* near-interface Ge dangling bond backed by three Ge, HfO2 on Ge(001), 0.6 Å into the Ge from interface 1, the upper (001) face of Ge against HfO2, total charge 0, reaction: Ge• + HCl → Ge-Cl + H: LC-ωPBE (remark: one path at one site in one model; the released atom ends up bonded, not free; an end point may not be fully relaxed; the path dips below its start; not checked against measurements) EFS − EIS 0.12 eV
* N-decorated V_O near the interface between the (100) face of orthorhombic Hf0.5Zr0.5O2 and amorphous Al2O3, at a depth of 0.7 Å in amorphous Al2O3 from interface 1: r²SCAN (remark: one site in one model; a lower structure may be missing; the passivant doesn't stay bonded at the defect; not checked against measurements) binding energy (positive if bound) relative to a free N atom (Fermi level at the VBM of orthorhombic Hf0.5Zr0.5O2) 3.41 eV
* reaction Rh(C2H4)2(acac)* → Rh(CH3C(O)CHC(CH2)O)(C2H4)2* + H* on Rh(211) precovered with 7.3 CO per nm², 1.78 nm² cell, acac: acetylacetonate: r²SCAN+rVV10//rev-vdW-DF2 (remark: the same calculation in rev-vdW-DF2 missed its lab check on clean surfaces' barriers; the slab's lower magnetic state isn't used; it binds differently on the clean surface) transition-state energy relative to that on the clean surface, both referenced to the gas phase 1.28 eV
* rhombohedral bismuth selenide, Bi-site Au, Δμi = 0 for all elements, relative to the elemental phases: HSE06 (remark: not checked against measurements) midgap formation energy 1.57 eV, thermodynamically stable charge state at EF = E_VBM + Eg/2 -2 e, formation energy (charge +2, Fermi level at VBM) 1.21 eV, formation energy (charge -2, Fermi level at VBM) 2.41 eV